Ca3Pd4Al7 in C2/m, #12; r2SCAN meta-GGA; reflectance at a wavelength of 450 nm: 61 %; reflectance at a wavelength of 550 nm: 65 %; reflectance at a wavelength of 633 nm: 67 %; reflectance at a wavelength of 650 nm: 67 %
ScZr5Al6 in Immm, #71; r2SCAN meta-GGA; free-carrier plasma frequency: 3.95 eV; square root of the mean-square Fermi velocity: 4.11 ×10⁵ m/s; product of resistivity and mean free path: 13.9 ×10⁻¹⁶ Ω m²; smallest intraband plasma frequency: 3.51 eV; highest plasma frequency ω_p in any direction: 4.29 eV; ρλ product along the best axis: 11.9 ×10⁻¹⁶ Ω m²
CaPt5P2 in Immm, #71; r2SCAN meta-GGA; N(E_F) with SOC: 0.46 per eV per atom; cohesion energy calculated with SO coupling: 5.00 eV per atom
Rb3Sr2PaO6 in C2/m, #12; r2SCAN meta-GGA; per-atom electron population of the occupied Rb(4p) states: 6.0; Rb 4p-band center vs. VBM (occupied states): -10.11 eV; per-atom electron population of the occupied Pa(6d) states: 1.7; Pa 6d-band center vs. VBM (occupied states): -2.05 eV; per-atom electron population of the occupied Pa(5f) states: 1.5; Pa 5f-band center vs. VBM (occupied states): -0.96 eV